Sc₃Si₄Bi₃ (space group P2/m, #10)
functional: r2SCAN+rVV10
volume: 22.8 Å^3/atom

MnAl2B6 (space group R-3m)
functional: r2SCAN meta-GGA
heat of formation: -0.12 eV atom⁻¹

Cu₂RhTiO₆ (space group P2₁, #4)
functional: r2SCAN meta-GGA
theoretical density: 6.08 g/cm³
formation energy with respect to competing phases: 59 meV per atom
density of states at the Fermi level: 0.10 per eV per atom

Al5O3F9 (space group R-3c)
functional: r2SCAN meta-GGA
heat of formation: -3.58 eV atom⁻¹

CaSmNiFeO₆ (space group P1̄, #2)
functional: r2SCAN+U
heat of formation: -2.35 eV atom⁻¹

Ti₇Ge (space group C2/m, #12), no spin
functional: r2SCAN meta-GGA
theoretical density: 5.06 g/cm³
crystal binding energy relative to isolated atoms: 4.75 eV atom⁻¹
density of states at the Fermi level: 0.969 per eV per atom

Gd₂Mg₂O₅ (space group R3̄m, #166)
functional: r2SCAN meta-GGA
theoretical density: 6.17 g/cm³
formation energy with respect to competing phases: 223 meV per atom
crystal binding energy relative to isolated atoms: 6.02 eV atom⁻¹

NiAu₄S₃ (space group C2/m, #12)
functional: r2SCAN meta-GGA
theoretical band gap: 1.04 eV

Co₃MnSe₄ (space group Cm, #8)
functional: r2SCAN+rVV10
net magnetic moment μ: 0.25 Bohr magnetons per atom

BaB₅O₄ (space group Pmn2₁, #31), (110) slab
functional: r2SCAN meta-GGA
γ_surf: 1.53 J m⁻²

Pd₆Sn₂Ge (space group Pnma, #62)
functional: r2SCAN meta-GGA
bulk modulus: 143 GPa

Na₂Mn₃SiO₆ (space group P3̄1m, #162)
functional: r2SCAN+U, by a search for non-collinear orders
net magnetic moment (non-collinear calculation): 0.00 μB per formula unit